Formula & System & Theory & Remark & O 1s core-level binding energy (CLBE, from the surface's pre-adsorption vacuum level, aligned to one measured peak) [eV] & O 1s binding energy shift relative to the substrate peak [eV] & O 1s XPS shift due to initial-state effects, measured from the substrate's own peak [eV] & ΔBE_final(O 1s) vs. substrate peak [eV] \\
\hline
SiO2(101) (α-cristobalite, single SiOH: 4.9 nm⁻²) & surface O atom (bonded to H and Si, and to Al of the adsorbate; 0.1 Å below the adsorbate-free surface's top heavy atom) beside the adsorbed product of the step O-AlMe(OiPr)* + H → O-Al(OiPr)(CH2)* + H2 (earlier: AlMe2(OiPr) monomer binds at O-H and loses Me as CH4), coverage 0.61 per nm² & r2SCAN ΔSCF on r2SCAN+rVV10 geometries & its lab check passed, but had no case like this; the product may have lower forms & 540.00 & 2.03 & 1.74 & 0.29 \\